DFT results

compound, space group, case, theory, result
hexagonal CuRh, #187, -, SCAN, D(E) averaged from about 0.2 eV below to about 0.2 eV above EF 0.981 states/eV per atom; mean carrier speed at the Fermi energy 3.706 10⁵ m/s; degree of spin polarisation around EF -39.94 %; maximum atom-resolved spin moment 0.485 μB
tetragonal LaSiTi, #109, -, DFT-PBE, D(E) averaged from about 0.2 eV below to about 0.2 eV above EF 1.503 states/eV per atom
Hf3Zr, Pmm2, "+2.4% biaxial strain in the (010) plane, other dimensions held", DFT (r2SCAN), D(E) averaged from about 0.2 eV below to about 0.2 eV above EF 0.694 states/eV per atom; mean carrier speed at the Fermi energy 4.028 10⁵ m/s
orthorhombic HfN5Ti2V2, #71, applied [100]–[001] shear of +3%, DFT (r2SCAN), D(E) averaged from about 0.2 eV below to about 0.2 eV above EF 0.616 states/eV per atom
trigonal NbS3TeW, #156, (0001)-plane biaxial strain: +2.4%, DFT (r2SCAN), D(E) averaged from about 0.2 eV below to about 0.2 eV above EF 0.749 states/eV per atom
trigonal C3GeSi3Sn, #156, at 1.5 gigapascals, r2SCAN+rVV10, D(E) averaged from about 0.2 eV below to about 0.2 eV above EF 0.190 states/eV per atom
TaPt3, Pmmn, -3% biaxial strain in the (001) plane, LDA (VWN), D(E) averaged from about 0.2 eV below to about 0.2 eV above EF 0.571 states/eV per atom
L12 Rh3Ti, -, -, DFT-PBEsol, D(E) averaged from about 0.2 eV below to about 0.2 eV above EF 0.877 states/eV per atom; mean carrier speed at the Fermi energy 4.157 10⁵ m/s; polarization-averaged intraband plasma energy 6.130 eV; (ρλ)_avg over directions 6.897 10⁻¹⁶ Ω m²